Computed values

We ran DFT-HSE06 on the point defect Cu_{i} in antimonselite (Sb2Se3) and found that its shortest Cu–Se separation, defect charge +3 is 2.36 angstrom, its shortest Cu–Se separation, defect charge +1 is 2.39 angstrom and its shortest Cu–Se separation, defect charge -1 is 2.33 angstrom.